Computed values

Q: What does PBE+D3(BJ) give for WTi2ReS8 [P-6m2, No. 187] (-0.8% biaxial strain in the (0001) plane)?
A: The total magnetic moment per atom is 0.04 μ_B/atom.

Task: estimate the DFT-PBE result for CrAl3O6 [R3, No. 146] (at 1.5 GPa).
Answer: total magnetic moment per atom 0.30 μ_B/atom

Task: estimate the DFT-PBEsol result for a two-dimensional crystal of VNi3Te8 (+0.75% biaxial strain in its plane).
Answer: total magnetic moment per atom 0.10 μ_B/atom

Task: estimate the DFT-PBE result for corundum-type V2O3 [R-3c, No. 167] (+1% uniaxial strain along [1-100]).
Answer: total magnetic moment per atom 0.00 μ_B/atom

Q: What does DFT (LDA) give for Fe2CoNi [Cm, No. 8] (at 2.5 GPa)?
A: The total magnetic moment per atom is 1.82 μ_B/atom.

Task: estimate the revPBE result for AgFeC2O6 [R-3, No. 148] (-3% uniaxial strain along [0001]) (remark: not the ground state).
Answer: total magnetic moment per atom 0.50 μ_B/atom

Q: What does DFT-r2SCAN give for Ba2Co2CrF12 [P-1, No. 2]?
A: The total magnetic moment per atom is 0.23 μ_B/atom.

Q: What does SCAN give for NiAs-type CrSb [P6_3/mmc, No. 194] (+3.6% biaxial strain in the (10-10) plane, other dimensions held)?
A: The total magnetic moment per atom is 1.54 μ_B/atom.

Task: estimate the DFT-PBEsol result for Mn2Co3Au3 [P-4m2].
Answer: total magnetic moment per atom 1.49 μ_B/atom

Task: estimate the RPBE result for MgCoTi2O6 [R3, No. 146] (+1.2% uniaxial strain along [1-100]).
Answer: total magnetic moment per atom 0.30 μ_B/atom

Task: estimate the WC result for MgMn2Se4 [Fd-3m] (spins ferromagnetic).
Answer: total magnetic moment per atom 0.62 μ_B/atom

Q: What does DFT-PBE give for Li2CoMn3O8 [R-3m, No. 166] (+1% uniaxial strain along [11-20])?
A: The total magnetic moment per atom is 0.57 μ_B/atom.

Q: What does optB88-vdW give for TaMnB2 [Amm2, No. 38]?
A: The total magnetic moment per atom is 0.40 μ_B/atom.

Q: What does DFT (LDA) give for CdMnSe2 [Pm] (+2% biaxial strain in the (100) plane)?
A: The total magnetic moment per atom is 0.00 μ_B/atom.

Q: What does revPBE give for a two-dimensional crystal of CrTe2?
A: The total magnetic moment per atom is 0.81 μ_B/atom.

Q: What does SCAN give for Fe2CuPtB4 [Pm, No. 6]?
A: The total magnetic moment per atom is 0.41 μ_B/atom.

Task: estimate the DFT-PBE result for Cu2NiSe3 [P-6m2, No. 187].
Answer: total magnetic moment per atom 0.10 μ_B/atom

Q: What does DFT (LDA) give for TaVS5 [I4mm] (on the lattice of TaNbS5)?
A: The total magnetic moment per atom is 0.00 μ_B/atom.

Task: estimate the DFT-PBE result for Ir2NiCu3 [P-3m1, No. 164].
Answer: total magnetic moment per atom 0.19 μ_B/atom

Task: estimate the DFT-PBEsol result for Fe6CoPt [P4/mmm, No. 123] (-0.8% biaxial strain in the (100) plane).
Answer: total magnetic moment per atom 2.25 μ_B/atom

Q: What does PBE+D3 give for Na2CuF4 [P2_1/c, No. 14]?
A: The total magnetic moment per atom is 0.14 μ_B/atom.

Task: estimate the DFT-PBE result for cubic double perovskite Ba2CaOsO6 (+1% biaxial strain in the (111) plane) (remark: not the ground state).
Answer: total magnetic moment per atom 0.19 μ_B/atom

Task: estimate the DFT-PBE result for RuFeAl2 [P4/mmm, No. 123] (at 4 GPa) (remark: doubtful).
Answer: total magnetic moment per atom 0.21 μ_B/atom

Task: estimate the DFT-r2SCAN result for MnCoPt3Ni3 [P-4m2, No. 115] (-0.75% biaxial strain in the (001) plane).
Answer: total magnetic moment per atom 0.18 μ_B/atom